GaN (gallium nitride), (Be(Ga)–V(Ga)) defect complex, charge -2, spin 1, about C1 symmetry, nucleus: Ga with 4 N at 1.92 to 1.96 Å, 5.23 Å from the atom with the most spin by DD-PBE0 on HSE06 geometries (remark: the isotropic part lacks core polarization) => isotropic ⁶⁹Ga hyperfine coupling a -48.1 MHz, axial ⁶⁹Ga hyperfine coupling b (A∥ = a + 2b) 0.43 MHz
beta-gallium oxide, (In(Ga)–Zn(Ga)) defect complex, charge 0, spin 1/2, on the Ga site with 4 O at a mean 1.84 Å and the Ga site with 6 O at a mean 2.00 Å, about Cs symmetry, nucleus: Ga with 6 O at 1.88 to 2.10 Å, 4.35 Å from the atom with the most spin, mean of 2 alike by r²SCAN on HSE06 geometries (remark: the isotropic part lacks core polarization; in a test radical the isotropic part was over 25% off the all-electron value) => isotropic ⁶⁹Ga hyperfine coupling a -7.22 MHz, axial ⁶⁹Ga hyperfine coupling b (A∥ = a + 2b) 0.69 MHz